Simulation summary

Ca2Rh2B (space group C2/c, #15) | DFT-r2SCAN | Bader volume averaged over Ca sites 14.2 Å3 | Bader volume averaged over Rh sites 26.2 Å3 | Bader volume averaged over B sites 10.3 Å3
CaGe2As2 (space group P42mc, #105) | DFT-r2SCAN | electronic DOS at the Fermi energy 0.018 per eV per atom
Hf3NbO (space group Pm-3m, #221) | DFT-r2SCAN | imaginary part of the interband dielectric function at 3 eV 13 | imaginary part of the interband dielectric function at 5 eV 6.6
Li5(PO4)F2 (space group Amm2) | DFT-r2SCAN | electronic band gap at the r2SCAN level without SOC 7.13 eV